Task: estimate the r²SCAN+rVV10 result for SiMe3(OMe) adsorbed on Mo(110), with half a layer of O in threefold hollows (2×1) (coverage 0.89 per nm², intact) (remark: at best metastable, as a reacted form is lower in r2SCAN+rVV10).
Answer: Bader net charge on the adsorbed molecule or its fragments 0.03 e and adsorbate-induced work function change -1.16 eV

Q: What does rev-vdW-DF2 give for cyclo-C(CCH2)CCCHCH adsorbed on the Ni/Si-terminated NiSi(111) surface?
A: The net adsorbate charge (Bader partitioning of the electron density) is -2.47 e, the work function change upon adsorption at one adsorbate per 1.16 nm² is -0.47 eV and the ω_max of the adsorbate (harmonic) is 3122 cm-1.

Q: What does r²SCAN+rVV10 give for adsorbed InI3 on alpha-cristobalite SiO2(101), 4.9 single SiOH/nm² (coverage 0.61 per nm², intact)?
A: The Bader net charge on the adsorbed molecule or its fragments is 0.01 e and the VL shift upon adsorption is 0.28 eV.

Task: estimate the rev-vdW-DF2 result for surface-bound MoF on (10-11)-oriented hexagonal MoSi2 with silicon termination.
Answer: net adsorbate charge (Bader partitioning of the electron density) -0.04 e, work function change upon adsorption at one adsorbate per 1.07 nm² 0.19 eV and ω_max of the adsorbate (harmonic) 633 cm-1

Task: estimate the r²SCAN+rVV10 result for MeSH adsorbed on Ru(0001), with a full layer of H in fcc hollows (coverage 0.99 per nm², intact).
Answer: Bader net charge on the adsorbed molecule or its fragments 0.16 e and adsorbate-induced work function change -0.89 eV

Task: estimate the r²SCAN+rVV10 result for (3-dimethylaminopropyl)dimethylindium adsorbed on hydroxylated α-Al2O3(0001), with 15.3 bridging OH per nm² (coverage 0.73 per nm², intact).
Answer: Bader net charge on the adsorbed molecule or its fragments 0.01 e and VL shift upon adsorption -0.36 eV

Task: estimate the r²SCAN+rVV10 result for SiHCl3/Si(100)-(2×1) with NH2 and H on opposite ends of each dimer and every NH2 on the same side of the row (coverage 0.85 per nm², intact) (remark: distant slab atoms move, so it may depend on the cell's size).
Answer: Bader net charge on the adsorbed molecule or its fragments -0.06 e and VL shift upon adsorption 1.07 eV

Task: estimate the rev-vdW-DF2 result for CH3CHC adsorbed on Sc/Si-terminated ScSi(010) (axes c < a < b).
Answer: net adsorbate charge (Bader partitioning of the electron density) -2.05 e, work function change upon adsorption at one adsorbate per 1.16 nm² 0.09 eV and ω_max of the adsorbate (harmonic) 2986 cm-1

Task: estimate the rev-vdW-DF2 result for Rh(acac)(CO)2 adsorbed on Rh(111) precovered with 10.2 O per nm² (1.57 nm² cell, acac: acetylacetonate).
Answer: net adsorbate charge (Bader partitioning of the electron density) 0.31 e, change in work function due to adsorption -0.76 eV and ω_max of the adsorbate (harmonic) 3104 cm-1

Task: estimate the rev-vdW-DF2 result for CH2CH adsorbed on Al/Ir-terminated IrAl(110).
Answer: net adsorbate charge (Bader partitioning of the electron density) -0.52 e, work function change upon adsorption at one adsorbate per 1.02 nm² -0.38 eV and ω_max of the adsorbate (harmonic) 3044 cm-1

Task: estimate the r²SCAN+rVV10 result for MoO2Cl2 on fluorinated anatase-phase TiO2(101) with terminal and bridging F densities of 5.2 and 5.2 nm⁻² (coverage 0.86 per nm², intact) (remark: at best metastable, as a reacted form is lower in r2SCAN+rVV10).
Answer: Bader net charge on the adsorbed molecule or its fragments 0.03 e and VL shift upon adsorption 0.01 eV

Task: estimate the rev-vdW-DF2 result for NH3 adsorbed on Ir(111) precovered with 5.8 NH per nm² (1.03 nm² cell).
Answer: net adsorbate charge (Bader partitioning of the electron density) 0.16 e, change in work function due to adsorption -0.62 eV and ω_max of the adsorbate (harmonic) 3428 cm-1